Calculated properties

methylated amorphous SiO2 (a model of SiOCH), with 2.8 Si-CH3 and 1.4 OH per nm², reaction [C4H9O3P]H* + RuCp2 → [C4H9O3P]Ru(C5H5)* + CpH (RuCp2 = bis(cyclopentadienyl)ruthenium) at a full inhibitor layer of butylphosphonic acid (bound by BuPO3H2 + OH* → PC4H10O3* + H2O; 0.7 per nm²), 1.45 nm² cell by HSE06-D3(BJ)//r2SCAN+rVV10 (remark: not checked against measurements; one patch of a glass that a learned potential made; the slab may have a lower form) => transition-state energy (relative to the separated reactants) 1.60 eV, activation barrier (from the adsorbed state) 2.44 eV, reaction energy (from the separated reactants to the adsorbed products) 0.64 eV, reaction energy (from the separated reactants to the separated products) 1.77 eV
amorphous Si3N4 with 4.3 NH2 and 4.3 NH per nm², reaction Mo(CO)6 → MoC6O6(NH2)* (in which the surface's Si-N bond parts, with what it took from the surface in brackets) at a full inhibitor layer of HCOOH (bound by HCOOH + NH2* → CHO2* + NH3; 4.3 per nm²), 1.16 nm² cell by r2SCAN+rVV10 (remark: not checked against measurements; its edge-sharing tetrahedra may be unusually reactive; one patch of a glass that a learned potential made; the slab has a lower form) => transition-state energy (relative to the separated reactants) 0.86 eV, activation barrier (from the adsorbed state) 1.42 eV, shift of the transition-state energy by the inhibitor (inhibited less uninhibited surface, each at its best site) -0.14 eV, reaction energy (from the separated reactants to the adsorbed products) -0.68 eV
bare Ru(0001), reaction MoCl5 → MoCl5* (between the inhibitors) at a full inhibitor layer of butanal (bound by butanal → C4H7O* + ½ H2; 3.8 per nm²), 1.57 nm² cell by rev-vdW-DF2//r2SCAN+rVV10 (remark: not checked against measurements; the top may be a constrained point on the way into the layer) => transition-state energy (relative to the separated reactants) -0.96 eV
clean W(110), reaction Si(nBu)(OH)3 → Si(nBu)(OH)2* + OH* (Si(nBu)(OH)3 = butyltrihydroxysilane), A = 1.13 nm² per cell by RPBE//r2SCAN+rVV10 (remark: r2SCAN+rVV10 missed its lab check on barriers) => transition-state energy (relative to the separated reactants) 0.15 eV